Simulation summary

a Zn vacancy near the interface of amorphous Al2O3 on amorphous InGaZn4O7, 2.4 Å into the amorphous InGaZn4O7 from interface 1 by DFT-r2SCAN (remark: one site in one model; shallow levels aren't counted; includes a wider rearrangement of the stack) => stable charge across the gap of amorphous InGaZn4O7 -2 e